Relaxed structures from a DFT study of Zn on Ag's site at the 1/2⟨110⟩ edge dislocation in Ag (Fm-3m)

They can include metastable forms and reference structures, such as a clean host or a free molecule. Learned potentials proposed many of the starting structures, and made any amorphous part.

The defect in the dipole's cell (Ag743Zn), relaxed in PBEsol with the first 500 atoms held:
744
Lattice="44.7243 0 0 0.0742 28.0606 2.4825 0 0 9.93" pbc="T T T"
Ag 2.851 1.278 0.74
Ag 5.831 1.37 0.713
Ag 8.823 1.406 0.7
Ag 11.834 1.407 0.698
Ag 14.84 1.382 0.706
Ag 21.371 8.113 0.733
Ag 38.652 0.923 0.821
Ag 41.619 1.02 0.801
Ag 44.594 1.149 0.772
Ag 2.205 8.219 0.763
Ag 18.615 8.267 0.823
Ag 4.942 8.344 0.886
Ag 15.89 8.344 0.969
Ag 7.666 8.354 1.034
Ag 10.408 8.318 1.119
Ag 13.159 8.323 1.093
Ag 7.291 3.689 1.427
Ag 10.323 3.689 1.405
Ag 13.361 3.683 1.412
Ag 16.388 3.652 1.448
Ag 1.283 3.509 1.516
Ag 19.396 3.549 1.497
Ag 4.277 3.631 1.471
Ag 28.517 10.221 1.529
Ag 31.339 10.193 1.513
Ag 34.165 10.188 1.512
Ag 36.99 10.206 1.524
Ag 39.812 10.262 1.542
Ag 34.188 3.17 1.587
Ag 37.128 3.201 1.586
Ag 40.073 3.27 1.574
Ag 43.03 3.377 1.551
Ag 25.702 10.288 1.553
Ag 22.903 10.407 1.585
Ag 42.62 10.367 1.566
Ag 0.684 10.513 1.605
Ag 20.121 10.562 1.635
Ag 39.712 17.345 1.584
Ag 3.462 10.659 1.667
Ag 6.243 10.733 1.748
Ag 17.342 10.686 1.708
Ag 42.49 17.479 1.653
Ag 0.55 17.631 1.697
Ag 3.353 17.748 1.724
Ag 6.171 17.817 1.743
Ag 14.646 17.824 1.748
Ag 9.02 10.729 1.817
Ag 11.79 10.718 1.832
Ag 14.562 10.723 1.789
Ag 8.997 17.844 1.758
Ag 11.822 17.844 1.761
Ag 8.808 5.973 2.09
Ag 11.844 5.965 2.076
Ag 14.892 5.957 2.115
Ag 17.975 5.896 2.209
Ag 5.738 5.956 2.161
Ag 41.464 5.625 2.344
Ag 23.972 5.651 2.331
Ag 44.409 5.737 2.311
Ag 21.005 5.773 2.288
Ag 2.676 5.865 2.253
Ag 38.246 19.675 2.345
Ag 29.819 5.511 2.363
Ag 32.726 5.492 2.366
Ag 35.631 5.503 2.367
Ag 38.542 5.545 2.361
Ag 26.904 5.562 2.354
Ag 35.565 12.558 2.35
Ag 38.371 12.588 2.378
Ag 41.173 12.672 2.41
Ag 43.964 12.809 2.443
Ag 7.437 27.154 2.445
Ag 10.408 27.176 2.444
Ag 13.383 27.163 2.445
Ag 2.026 12.96 2.481
Ag 18.78 12.996 2.5
Ag 4.818 13.067 2.527
Ag 40.976 19.775 2.482
Ag 40.269 26.726 2.541
Ag 43.249 26.849 2.509
Ag 1.503 26.981 2.479
Ag 4.472 27.089 2.455
Ag 7.614 13.105 2.576
Ag 10.404 13.104 2.605
Ag 13.193 13.098 2.594
Ag 15.985 13.076 2.55
Ag 43.745 19.926 2.555
Ag 1.839 20.052 2.575
Ag 4.688 20.14 2.578
Ag 7.549 20.188 2.581
Ag 10.413 20.203 2.584
Ag 13.275 20.193 2.583
Ag 37.287 26.649 2.564
Ag 1.36 1.215 3.238
Ag 4.34 1.331 3.207
Ag 7.325 1.394 3.187
Ag 10.328 1.41 3.181
Ag 13.339 1.399 3.183
Ag 16.335 1.353 3.197
Ag 31.307 7.837 3.17
Ag 34.17 7.833 3.171
Ag 25.595 7.933 3.179
Ag 28.447 7.867 3.174
Ag 37.033 7.854 3.174
Ag 39.893 7.911 3.177
Ag 22.768 8.042 3.195
Ag 42.737 8.008 3.181
Ag 0.821 8.142 3.21
Ag 36.953 14.933 3.188
Ag 39.749 14.986 3.238
Ag 37.169 0.891 3.308
Ag 40.134 0.966 3.295
Ag 43.105 1.082 3.269
Ag 19.987 8.192 3.252
Ag 3.578 8.291 3.299
Ag 42.539 15.107 3.282
Ag 0.601 15.26 3.319
Ag 17.251 8.322 3.375
Ag 6.304 8.363 3.445
Ag 3.395 15.386 3.351
Ag 6.198 15.457 3.383
Ag 9.004 15.478 3.409
Ag 11.808 15.476 3.415
Ag 14.612 15.46 3.395
Ag 0.195 22.325 3.434
Ag 3.134 22.431 3.405
Ag 6.052 22.502 3.391
Ag 8.961 22.537 3.387
Ag 11.866 22.54 3.388
Ag 14.774 22.515 3.392
Ag 14.527 8.338 3.522
Ag 41.941 22.197 3.485
Ag 9.034 8.334 3.572
Ag 11.785 8.315 3.603
Ag 38.895 22.092 3.571
Ag 5.781 3.67 3.93
Ag 8.806 3.692 3.894
Ag 11.843 3.686 3.887
Ag 14.876 3.675 3.91
Ag 41.549 3.32 4.047
Ag 44.516 3.442 4.017
Ag 2.778 3.575 3.977
Ag 17.894 3.609 3.955
Ag 27.108 10.249 4.022
Ag 29.928 10.204 4.002
Ag 32.752 10.188 3.993
Ag 35.578 10.193 3.999
Ag 38.402 10.228 4.015
Ag 24.3 10.341 4.05
Ag 41.218 10.309 4.035
Ag 38.321 17.31 4.025
Ag 35.658 3.181 4.069
Ag 38.599 3.23 4.064
Ag 44.016 10.436 4.065
Ag 21.511 10.482 4.09
Ag 2.073 10.59 4.115
Ag 41.101 17.405 4.104
Ag 18.733 10.634 4.151
Ag 4.852 10.708 4.189
Ag 15.952 10.715 4.233
Ag 43.88 17.557 4.16
Ag 1.949 17.695 4.195
Ag 4.76 17.789 4.216
Ag 7.584 17.835 4.234
Ag 10.41 17.846 4.244
Ag 13.234 17.837 4.239
Ag 43.327 24.556 4.23
Ag 1.575 24.684 4.197
Ag 4.529 24.784 4.176
Ag 7.472 24.844 4.168
Ag 10.412 24.866 4.168
Ag 13.353 24.854 4.169
Ag 7.633 10.738 4.27
Ag 10.406 10.721 4.314
Ag 13.175 10.72 4.3
Ag 40.337 24.427 4.273
Ag 16.433 5.937 4.64
Ag 7.278 5.972 4.6
Ag 10.327 5.968 4.559
Ag 13.363 5.963 4.571
Ag 19.499 5.839 4.736
Ag 4.199 5.92 4.693
Ag 28.363 5.532 4.842
Ag 31.273 5.498 4.847
Ag 34.178 5.494 4.849
Ag 37.086 5.52 4.848
Ag 25.441 5.602 4.827
Ag 40.001 5.581 4.837
Ag 22.495 5.708 4.795
Ag 42.932 5.678 4.812
Ag 1.173 5.801 4.769
Ag 34.163 12.555 4.823
Ag 36.968 12.568 4.845
Ag 39.773 12.623 4.877
Ag 42.57 12.736 4.909
Ag 0.633 12.886 4.944
Ag 39.609 19.711 4.902
Ag 2.988 27.04 4.948
Ag 5.954 27.127 4.931
Ag 14.869 27.143 4.93
Ag 8.922 27.17 4.926
Ag 11.896 27.174 4.927
Ag 3.421 13.022 4.986
Ag 17.383 13.045 5.007
Ag 6.216 13.094 5.035
Ag 42.354 19.851 5.01
Ag 38.779 26.68 5.037
Ag 41.759 26.784 5.008
Ag 44.739 26.916 4.976
Ag 9.01 13.107 5.078
Ag 11.798 13.101 5.087
Ag 14.588 13.092 5.058
Ag 0.425 19.994 5.052
Ag 3.261 20.101 5.06
Ag 6.118 20.168 5.062
Ag 8.981 20.199 5.065
Ag 11.844 20.201 5.067
Ag 14.705 20.178 5.064
Ag 44.594 1.149 5.736
Ag 2.851 1.278 5.705
Ag 5.831 1.37 5.678
Ag 8.823 1.406 5.665
Ag 11.834 1.407 5.663
Ag 14.84 1.382 5.671
Ag 29.877 7.848 5.654
Ag 32.739 7.832 5.652
Ag 35.602 7.84 5.655
Ag 27.019 7.895 5.659
Ag 38.464 7.878 5.658
Ag 24.177 7.982 5.667
Ag 41.318 7.954 5.66
Ag 21.371 8.113 5.698
Ag 44.147 8.07 5.673
Ag 2.206 8.219 5.728
Ag 38.352 14.95 5.695
Ag 41.145 15.039 5.744
Ag 38.651 0.923 5.786
Ag 41.619 1.02 5.766
Ag 18.615 8.267 5.788
Ag 43.932 15.184 5.784
Ag 1.997 15.329 5.818
Ag 4.796 15.429 5.849
Ag 4.942 8.344 5.851
Ag 15.89 8.344 5.934
Ag 16.013 15.44 5.86
Ag 7.601 15.472 5.88
Ag 10.407 15.479 5.898
Ag 13.21 15.471 5.89
Ag 43.437 22.262 5.939
Ag 1.668 22.382 5.9
Ag 4.594 22.471 5.879
Ag 7.507 22.523 5.871
Ag 10.414 22.542 5.87
Ag 13.32 22.531 5.872
Ag 7.666 8.354 5.999
Ag 40.428 22.137 6.005
Ag 10.408 8.318 6.084
Ag 13.159 8.323 6.058
Ag 4.277 3.631 6.436
Ag 7.291 3.689 6.392
Ag 10.324 3.689 6.37
Ag 13.361 3.683 6.378
Ag 16.388 3.652 6.413
Ag 40.073 3.27 6.54
Ag 43.03 3.377 6.516
Ag 1.283 3.509 6.481
Ag 19.396 3.549 6.462
Ag 28.517 10.221 6.494
Ag 31.34 10.193 6.478
Ag 34.165 10.188 6.477
Ag 36.99 10.206 6.489
Ag 25.702 10.289 6.518
Ag 39.812 10.262 6.507
Ag 42.62 10.367 6.531
Ag 39.712 17.345 6.549
Ag 34.188 3.17 6.552
Ag 37.128 3.201 6.55
Ag 22.903 10.407 6.55
Ag 0.684 10.512 6.57
Ag 20.121 10.562 6.6
Ag 3.462 10.659 6.632
Ag 42.49 17.479 6.618
Ag 8.942 24.859 6.65
Ag 6.243 10.733 6.713
Ag 17.343 10.687 6.673
Ag 0.55 17.631 6.662
Ag 3.353 17.748 6.689
Ag 6.171 17.817 6.708
Ag 8.997 17.844 6.723
Ag 11.822 17.844 6.725
Ag 14.646 17.824 6.713
Ag 41.834 24.489 6.733
Ag 0.092 24.622 6.695
Ag 3.054 24.738 6.667
Ag 6.001 24.819 6.653
Ag 14.825 24.834 6.654
Ag 11.883 24.864 6.651
Ag 9.02 10.73 6.781
Ag 11.79 10.718 6.797
Ag 14.563 10.723 6.754
Ag 38.835 24.379 6.779
Ag 11.843 5.965 7.041
Ag 5.738 5.956 7.126
Ag 8.807 5.973 7.055
Ag 14.893 5.957 7.08
Ag 2.676 5.865 7.218
Ag 17.974 5.896 7.174
Ag 29.819 5.511 7.328
Ag 32.726 5.492 7.331
Ag 35.631 5.503 7.332
Ag 38.542 5.546 7.326
Ag 26.904 5.562 7.319
Ag 41.464 5.625 7.309
Ag 23.972 5.651 7.296
Ag 44.409 5.737 7.276
Ag 21.005 5.773 7.252
Ag 35.565 12.558 7.314
Ag 38.371 12.589 7.343
Ag 38.246 19.675 7.31
Ag 41.173 12.673 7.375
Ag 43.964 12.809 7.408
Ag 2.026 12.96 7.446
Ag 40.976 19.775 7.447
Ag 1.503 26.981 7.444
Ag 4.472 27.089 7.42
Ag 7.437 27.154 7.41
Ag 10.408 27.176 7.409
Ag 13.383 27.163 7.411
Ag 18.78 12.996 7.465
Ag 4.818 13.067 7.492
Ag 7.614 13.105 7.541
Ag 15.985 13.076 7.515
Ag 43.745 19.926 7.52
Ag 1.839 20.052 7.54
Ag 4.688 20.14 7.543
Ag 7.549 20.188 7.546
Ag 10.413 20.203 7.549
Ag 13.275 20.193 7.548
Ag 37.287 26.649 7.529
Ag 40.269 26.726 7.506
Ag 43.249 26.849 7.474
Ag 10.404 13.104 7.57
Ag 13.192 13.098 7.559
Ag 10.327 1.41 8.146
Ag 13.339 1.398 8.148
Ag 31.307 7.837 8.135
Ag 34.17 7.833 8.136
Ag 25.595 7.933 8.144
Ag 28.447 7.867 8.139
Ag 37.033 7.854 8.139
Ag 39.893 7.911 8.141
Ag 42.737 8.008 8.146
Ag 43.105 1.082 8.234
Ag 1.36 1.215 8.203
Ag 4.34 1.331 8.172
Ag 7.325 1.394 8.152
Ag 16.335 1.353 8.162
Ag 22.768 8.043 8.16
Ag 0.821 8.142 8.175
Ag 19.987 8.192 8.217
Ag 36.954 14.932 8.153
Ag 39.749 14.986 8.203
Ag 42.539 15.107 8.247
Ag 37.169 0.891 8.273
Ag 40.134 0.966 8.26
Ag 3.578 8.291 8.264
Ag 17.251 8.322 8.34
Ag 0.601 15.26 8.284
Ag 3.395 15.386 8.316
Ag 6.198 15.457 8.348
Ag 6.304 8.363 8.41
Ag 9.004 15.478 8.374
Ag 11.808 15.476 8.38
Ag 14.612 15.46 8.36
Ag 41.941 22.198 8.45
Ag 0.196 22.325 8.399
Ag 3.134 22.43 8.37
Ag 6.052 22.502 8.356
Ag 8.961 22.537 8.352
Ag 11.866 22.54 8.353
Ag 14.774 22.515 8.357
Ag 9.034 8.333 8.537
Ag 14.527 8.338 8.487
Ag 38.895 22.092 8.536
Ag 11.785 8.315 8.568
Ag 2.778 3.575 8.942
Ag 17.894 3.609 8.92
Ag 5.782 3.67 8.895
Ag 8.805 3.692 8.86
Ag 11.843 3.686 8.852
Ag 14.877 3.675 8.874
Ag 35.658 3.181 9.034
Ag 38.599 3.23 9.029
Ag 41.55 3.319 9.012
Ag 44.516 3.442 8.982
Ag 27.108 10.249 8.987
Ag 29.928 10.204 8.967
Ag 32.752 10.188 8.958
Ag 35.578 10.193 8.964
Ag 38.402 10.228 8.98
Ag 24.3 10.341 9.015
Ag 41.218 10.309 9
Ag 44.016 10.436 9.03
Ag 38.321 17.309 8.989
Ag 21.51 10.483 9.055
Ag 2.073 10.59 9.08
Ag 18.732 10.634 9.116
Ag 41.101 17.405 9.068
Ag 43.88 17.557 9.124
Ag 4.529 24.783 9.141
Ag 7.472 24.844 9.133
Ag 10.413 24.866 9.133
Ag 13.353 24.854 9.134
Ag 4.852 10.708 9.154
Ag 7.633 10.737 9.235
Ag 15.952 10.715 9.198
Ag 1.949 17.695 9.159
Ag 4.761 17.789 9.18
Ag 7.584 17.835 9.198
Ag 10.41 17.847 9.208
Ag 13.234 17.837 9.203
Ag 40.337 24.427 9.238
Ag 43.327 24.556 9.195
Ag 1.575 24.684 9.162
Ag 10.405 10.721 9.279
Ag 13.175 10.721 9.265
Ag 10.328 5.968 9.524
Ag 13.363 5.963 9.535
Ag 16.434 5.937 9.606
Ag 7.278 5.973 9.566
Ag 1.173 5.801 9.734
Ag 19.5 5.839 9.701
Ag 4.199 5.92 9.658
Ag 28.363 5.532 9.807
Ag 31.273 5.498 9.812
Ag 34.178 5.494 9.814
Ag 37.086 5.52 9.813
Ag 25.441 5.602 9.792
Ag 40.001 5.581 9.802
Ag 22.495 5.708 9.76
Ag 42.932 5.678 9.777
Ag 34.163 12.555 9.788
Ag 36.968 12.568 9.81
Ag 39.773 12.623 9.842
Ag 42.57 12.736 9.874
Ag 0.633 12.886 9.909
Ag 39.609 19.711 9.866
Ag 44.739 26.916 9.94
Ag 2.988 27.04 9.912
Ag 5.954 27.127 9.895
Ag 14.869 27.143 9.894
Ag 8.921 27.17 9.89
Ag 11.896 27.174 9.892
Ag 3.421 13.022 9.951
Ag 17.383 13.045 9.972
Ag 6.216 13.094 10
Ag 9.01 13.106 10.043
Ag 14.588 13.092 10.023
Ag 42.354 19.851 9.974
Ag 0.425 19.994 10.016
Ag 3.261 20.101 10.024
Ag 6.118 20.168 10.026
Ag 8.981 20.199 10.029
Ag 11.844 20.201 10.031
Ag 14.705 20.178 10.028
Ag 38.779 26.68 10.001
Ag 41.759 26.784 9.972
Ag 11.798 13.101 10.052
Ag 29.877 7.848 10.619
Ag 32.739 7.832 10.617
Ag 35.602 7.84 10.62
Ag 27.019 7.895 10.624
Ag 38.464 7.878 10.623
Ag 24.177 7.982 10.632
Ag 41.318 7.954 10.625
Ag 44.147 8.07 10.638
Ag 38.352 14.95 10.66
Ag 41.145 15.039 10.708
Ag 43.932 15.184 10.748
Ag 1.997 15.329 10.782
Ag 4.796 15.429 10.813
Ag 16.014 15.439 10.824
Ag 7.601 15.472 10.844
Ag 4.595 22.471 10.843
Ag 7.507 22.523 10.835
Ag 10.414 22.542 10.834
Ag 13.32 22.531 10.836
Ag 10.406 15.479 10.862
Ag 13.21 15.471 10.854
Ag 43.437 22.262 10.903
Ag 1.668 22.382 10.864
Ag 40.428 22.137 10.969
Ag 3.054 24.739 11.631
Ag 6.002 24.819 11.617
Ag 14.825 24.834 11.618
Ag 8.943 24.859 11.614
Ag 11.883 24.864 11.615
Ag 38.835 24.379 11.743
Ag 41.834 24.489 11.697
Ag 0.092 24.622 11.659
Ag 17.829 1.309 0.728
Ag 26.767 0.942 0.817
Ag 29.735 0.878 0.826
Ag 32.714 0.859 0.829
Ag 35.686 0.871 0.828
Ag 23.797 1.049 0.794
Ag 20.814 1.186 0.761
Ag 22.386 3.411 1.54
Ag 28.304 3.213 1.582
Ag 31.246 3.173 1.586
Ag 25.353 3.293 1.568
Ag 25.834 17.388 1.586
Ag 23.051 17.507 1.648
Ag 20.267 17.663 1.694
Ag 17.463 17.768 1.724
Ag 32.771 19.718 2.149
Ag 30.02 19.7 2.207
Ag 35.519 19.691 2.205
Ag 32.761 12.555 2.338
Ag 27.154 12.615 2.384
Ag 29.956 12.571 2.353
Ag 24.358 12.709 2.421
Ag 27.279 19.776 2.365
Ag 21.569 12.853 2.458
Ag 24.549 19.79 2.469
Ag 21.794 19.958 2.548
Ag 25.291 26.747 2.537
Ag 22.308 26.882 2.502
Ag 19.328 27.014 2.47
Ag 16.355 27.111 2.451
Ag 18.981 20.08 2.572
Ag 16.134 20.156 2.579
Ag 31.28 26.634 2.576
Ag 34.289 26.625 2.573
Ag 28.273 26.659 2.562
Ag 19.322 1.251 3.226
Ag 31.373 14.932 3.154
Ag 34.161 14.928 3.152
Ag 25.788 15.022 3.242
Ag 28.58 14.956 3.191
Ag 28.251 0.902 3.305
Ag 31.22 0.86 3.308
Ag 34.199 0.859 3.31
Ag 25.284 0.989 3.29
Ag 22.308 1.115 3.26
Ag 23.001 15.147 3.288
Ag 20.212 15.296 3.323
Ag 17.415 15.407 3.359
Ag 20.633 22.357 3.431
Ag 17.694 22.456 3.403
Ag 23.615 22.221 3.483
Zn 26.649 22.149 3.562
Ag 29.745 22.064 3.659
Ag 32.781 22.067 3.68
Ag 35.818 22.06 3.654
Ag 32.772 17.314 3.921
Ag 35.542 17.3 3.949
Ag 23.872 3.348 4.037
Ag 20.894 3.48 4.002
Ag 30.002 17.306 3.951
Ag 27.219 17.351 4.023
Ag 26.83 3.248 4.059
Ag 29.775 3.189 4.066
Ag 32.716 3.166 4.068
Ag 24.446 17.448 4.105
Ag 21.664 17.592 4.157
Ag 18.869 17.723 4.193
Ag 16.056 17.802 4.219
Ag 22.234 24.585 4.225
Ag 19.256 24.715 4.191
Ag 16.299 24.805 4.175
Ag 28.205 24.33 4.302
Ag 31.259 24.346 4.349
Ag 34.298 24.343 4.347
Ag 25.238 24.425 4.258
Ag 37.328 24.351 4.319
Ag 31.402 19.713 4.647
Ag 34.151 19.709 4.646
Ag 28.555 12.586 4.85
Ag 31.359 12.56 4.825
Ag 28.674 19.674 4.758
Ag 36.886 19.673 4.752
Ag 25.755 12.654 4.885
Ag 22.963 12.777 4.922
Ag 25.951 19.801 4.871
Ag 17.842 27.068 4.941
Ag 20.175 12.929 4.96
Ag 23.193 19.88 5.004
Ag 20.398 20.025 5.047
Ag 29.761 26.629 5.046
Ag 26.783 26.693 5.031
Ag 23.808 26.806 4.999
Ag 20.82 26.949 4.967
Ag 17.561 20.123 5.059
Ag 32.781 26.623 5.057
Ag 35.79 26.631 5.053
Ag 32.767 14.931 5.631
Ag 35.557 14.927 5.649
Ag 20.815 1.185 5.726
Ag 17.829 1.309 5.692
Ag 29.978 14.936 5.652
Ag 27.184 14.979 5.696
Ag 24.394 15.078 5.747
Ag 26.769 0.944 5.783
Ag 29.739 0.882 5.792
Ag 32.71 0.856 5.791
Ag 35.685 0.87 5.792
Ag 23.795 1.052 5.76
Ag 21.606 15.223 5.789
Ag 18.814 15.359 5.823
Ag 22.124 22.295 5.937
Ag 19.163 22.411 5.898
Ag 16.233 22.49 5.878
Ag 25.146 22.182 5.99
Ag 28.172 22.077 6.076
Ag 37.352 22.066 6.101
Ag 31.254 22.067 6.157
Ag 34.292 22.063 6.157
Ag 31.385 17.314 6.413
Ag 34.155 17.309 6.41
Ag 28.304 3.214 6.547
Ag 25.353 3.294 6.533
Ag 22.385 3.412 6.505
Ag 28.613 17.31 6.468
Ag 36.931 17.296 6.466
Ag 25.833 17.389 6.54
Ag 31.248 3.175 6.551
Ag 23.055 17.515 6.617
Ag 20.269 17.664 6.659
Ag 17.464 17.769 6.689
Ag 23.729 24.52 6.726
Ag 20.74 24.654 6.688
Ag 17.776 24.765 6.663
Ag 29.729 24.344 6.81
Ag 32.777 24.344 6.832
Ag 35.815 24.341 6.819
Ag 26.728 24.409 6.789
Ag 32.773 19.718 7.115
Ag 30.025 19.702 7.177
Ag 35.52 19.691 7.171
Ag 27.155 12.613 7.349
Ag 29.957 12.569 7.318
Ag 32.761 12.557 7.304
Ag 27.299 19.697 7.306
Ag 24.358 12.709 7.386
Ag 21.569 12.852 7.423
Ag 24.574 19.815 7.432
Ag 19.329 27.014 7.435
Ag 16.355 27.111 7.416
Ag 21.802 19.959 7.514
Ag 18.983 20.08 7.536
Ag 16.135 20.156 7.544
Ag 31.27 26.625 7.533
Ag 34.287 26.623 7.538
Ag 28.279 26.667 7.53
Ag 25.292 26.754 7.504
Ag 22.31 26.882 7.465
Ag 31.372 14.936 8.12
Ag 34.161 14.929 8.118
Ag 22.306 1.117 8.226
Ag 19.321 1.252 8.191
Ag 25.789 15.018 8.204
Ag 28.582 14.95 8.156
Ag 28.252 0.905 8.272
Ag 31.226 0.867 8.276
Ag 34.199 0.859 8.275
Ag 25.283 0.991 8.256
Ag 23 15.145 8.252
Ag 20.211 15.296 8.288
Ag 17.415 15.406 8.324
Ag 23.625 22.231 8.449
Ag 20.637 22.356 8.396
Ag 17.694 22.455 8.368
Ag 26.668 22.115 8.543
Ag 29.726 22.075 8.619
Ag 32.773 22.067 8.644
Ag 35.817 22.06 8.619
Ag 29.996 17.317 8.92
Ag 32.769 17.316 8.887
Ag 35.541 17.3 8.914
Ag 26.83 3.249 9.024
Ag 29.776 3.19 9.032
Ag 32.718 3.169 9.034
Ag 23.872 3.349 9.003
Ag 20.893 3.481 8.967
Ag 27.222 17.337 8.989
Ag 24.443 17.44 9.064
Ag 21.662 17.591 9.122
Ag 16.299 24.804 9.139
Ag 18.867 17.722 9.158
Ag 16.056 17.801 9.184
Ag 25.224 24.451 9.242
Ag 22.229 24.587 9.186
Ag 19.255 24.714 9.156
Ag 31.257 24.348 9.307
Ag 34.297 24.342 9.312
Ag 28.234 24.373 9.292
Ag 37.328 24.351 9.283
Ag 31.393 19.717 9.613
Ag 34.147 19.71 9.611
Ag 28.652 19.705 9.725
Ag 36.885 19.673 9.716
Ag 28.555 12.587 9.816
Ag 31.358 12.562 9.791
Ag 25.756 12.654 9.85
Ag 22.963 12.776 9.887
Ag 20.175 12.928 9.925
Ag 25.932 19.735 9.862
Ag 20.818 26.95 9.932
Ag 17.841 27.068 9.906
Ag 23.189 19.883 9.963
Ag 20.395 20.024 10.01
Ag 17.56 20.123 10.023
Ag 29.777 26.646 10.018
Ag 32.78 26.624 10.02
Ag 35.79 26.631 10.017
Ag 26.783 26.701 10.001
Ag 23.8 26.814 9.967
Ag 29.975 14.946 10.618
Ag 32.766 14.931 10.596
Ag 35.557 14.927 10.614
Ag 27.185 14.983 10.664
Ag 24.395 15.077 10.712
Ag 21.606 15.219 10.753
Ag 18.814 15.359 10.788
Ag 16.233 22.489 10.843
Ag 22.122 22.293 10.901
Ag 19.162 22.41 10.861
Ag 25.15 22.159 10.994
Ag 28.202 22.105 11.096
Ag 31.259 22.069 11.122
Ag 34.293 22.063 11.12
Ag 37.353 22.066 11.066
Ag 28.603 17.337 11.438
Ag 31.383 17.315 11.377
Ag 34.155 17.309 11.375
Ag 36.93 17.296 11.43
Ag 17.775 24.765 11.628
Ag 23.719 24.516 11.69
Ag 20.74 24.654 11.652
Ag 32.78 24.346 11.798
Ag 35.815 24.341 11.783
Ag 26.72 24.391 11.753
Ag 29.758 24.361 11.786
